{"formula": "V_O+NH near the interface of amorphous HfO2 on amorphous SiO2", "case": "at a depth of 1.2 Å in amorphous HfO2 from interface 1", "xc": "HISS", "remark": "one site in one model; the passivant doesn't stay bonded at the defect; includes a wider rearrangement of the stack; an unsure charge correction; its depth differs with its charge; the same calculation in HSE06 missed its lab check", "+6/+5 CTL referenced to the VBM of amorphous HfO2 [eV]": 2.00, "+5/0 CTL referenced to the VBM of amorphous HfO2 [eV]": 2.53}
{"formula": "an O vacancy near the interface of amorphous HfO2 on amorphous Al2O3", "case": "4.1 Å into the amorphous Al2O3 from interface 1, at a site bonded to 3 Al", "xc": "r²SCAN", "remark": "one site in one model; a nearby site is lower; a lower state of another sort isn't counted; a lower structure may be missing; the same calculation in HSE06 missed its lab check", "+2/0 CTL referenced to the VBM of amorphous HfO2 [eV]": 3.18}